Calculated properties

clean Si(100)-p(2×2) buckled-dimer surface after addition of 6.8 HCl per nm², recoil ejection of SiCl3 from the surface, entire SiCl3 fragment knocked perpendicularly away from the surface, initially held by 1 Si–Si bond with its Si atom 1.03 Å lower than the highest atom, lateral cell area 1.18 nm², 0 K by r2SCAN -> length of its Si-Si bond to the surface (before the kick) 2.34 Å, mean Si-Cl bond length within the group (before the kick) 2.04 Å, total QTAIM charge of the group prior to recoil -0.30 e